DFT results

compound  space group  functional  surface energy [J/m²]
(1 1 1)-oriented Ag2TeO3 surface  No. 14  DFT (r2SCAN)  0.37